Q: What does r2SCAN+rVV10 give for BaWS4 [P21/c]?
A: The elastic constant C46 is -3.9 GPa.

Task: estimate the r2SCAN+rVV10 result for La4PSe3 [Cmmm].
Answer: elastic constant C11 126 GPa, elastic constant C12 21.4 GPa, elastic constant C13 78.0 GPa, elastic constant C22 181 GPa, elastic constant C23 21.6 GPa and elastic constant C33 128 GPa

Q: What does r²SCAN give for V2MoGe [P4_2/mmc]?
A: The elastic constant C11 is 411 GPa, the elastic constant C12 is 118 GPa, the elastic constant C13 is 122 GPa, the elastic constant C33 is 414 GPa, the elastic constant C44 is 98.5 GPa and the elastic constant C66 is 103 GPa.

Q: What does r²SCAN give for Cu4GaAl [C2/m]?
A: The elastic constant C44 is 98.8 GPa, the elastic constant C55 is 59.8 GPa, the elastic constant C66 is 99.8 GPa, the elastic constant C15 is 5.2 GPa, the elastic constant C25 is -2.5 GPa and the elastic constant C35 is 1.9 GPa.

Q: What does r²SCAN give for Sc2AsS [P63/mmc]?
A: The elastic constant C11 is 166 GPa, the elastic constant C12 is 51.9 GPa, the elastic constant C13 is 60.5 GPa, the elastic constant C33 is 187 GPa and the elastic constant C44 is 73.2 GPa.

Task: estimate the r2SCAN+rVV10 result for Ca6Bi2AsP [P2_1/c].
Answer: elastic constant C44 24.8 GPa, elastic constant C55 19.1 GPa, elastic constant C66 24.9 GPa, elastic constant C15 0.2 GPa, elastic constant C25 0.7 GPa and elastic constant C35 -1.0 GPa

Task: estimate the r²SCAN result for ScZr4Ru [C2/m].
Answer: elastic constant C11 204 GPa, elastic constant C12 66.8 GPa, elastic constant C13 53.8 GPa, elastic constant C22 166 GPa, elastic constant C23 70.9 GPa and elastic constant C33 162 GPa

Q: What does r²SCAN give for Ti4Ru3Pd [Pmmm]?
A: The elastic constant C44 is 48.6 GPa, the elastic constant C55 is 81.2 GPa and the elastic constant C66 is 78.0 GPa.